According to PBEsol, a (101)-oriented surface of tetragonal ordered Sr₀.₅Ba₀.₅H₂ in P4/mmm, no. 123 (10.6 Å thin film) has an electron affinity of 2.77 eV.

According to LAK, a (112̄0)-oriented surface of rhombohedral CdGeO₃ (cadmium metagermanate) in R3̄c, no. 167 (10.6 Å thin film) (remark: doubtful: the cells may differ in a second way, such as a distortion that only some of them made, so their differences needn't come from the stated change) has an electron affinity of 4.70 eV.

At the PBE level, a (100)-oriented surface of monoclinic TiSiO₄ (titanium orthosilicate) in C2/m, no. 12 (8.9 Å thin film) shows an electron affinity of 4.43 eV.

According to r2SCAN, the (001) surface of scheelite-type SrMoO4 in I41/a (12.2 Å film) has an electron affinity of 3.32 eV.

At the PBEsol level, a (110)-oriented surface of tiemannite (mercuric selenide) (17.4 Å thin film) shows an electron affinity of 5.16 eV.

According to PBE, the (0001) surface of InCu3O2 in R-3m (6.5 Å film) has an electron affinity of 3.77 eV.

According to PBE+D3(BJ), a two-dimensional (2D) nanosheet of monoclinic MoSTe in Cm, no. 8 (number of layers: 2) has an electron affinity of 3.96 eV.

According to revPBE+D3(BJ), a (0001)-oriented surface of ilmenite magnesium metastannate (4.7 Å thin film) has an electron affinity of 2.46 eV.